formula  symmetry  theory  result
MgHfCo2  P4/mmm  DFT (r2SCAN)  plasma energy ħω_p 3.68 eV; r.m.s. Fermi speed 5.19 ×10⁵ m/s; ρ0λ product 19.3 ×10⁻¹⁶ Ω m²; minimum plasma frequency 2.48 eV; highest plasma frequency ωp in any direction 4.15 eV; ρλ product along the best axis 15.3 ×10⁻¹⁶ Ω m²
monoclinic SrTlF5  C2/c  r2SCAN shifted to the HSE06 gap  long-wavelength refractive index 1.47; high-frequency dielectric constant ε∞ 2.17; index of refraction n for 589 nm light 1.49; Δn(λ → ∞) 0.039; 589 nm birefringence 0.042; constringence 49